Co3Si (Pmmn); PBEsol+DMFT; theoretical bandgap 0.00 eV; vs experiment: Co3Si (phase not stated): band gap 0 eV (metallic, no gap)
Ba3MnNb2O9 (barium manganese niobate) (P-3m1), neutral O vacancy defect (VO) (next to 1 Mn and 1 Nb), 30-atom cell, from the pure elements; PBEsol; formation energy E_f 5.42 eV
Pb3S2Se (C2/c), (010) facet, 12.7 Å film; optB86b-vdW (remark: doubtful: it includes the strain energy of another functional's geometry); surface energy γ 0.54 J/m2
hcp iron (P6_3/mmc), substitutional Ga dopant (GaFe), 1 in 36; r2SCAN; electronic DOS in a window of about ±0.4 eV centered on the Fermi energy 0.947 states/eV per atom; degree of spin polarisation around E_F -69.36 %; net μ_spin per cell 97.25 μ_B; largest local magnetic moment (spin contribution) 2.918 μ_B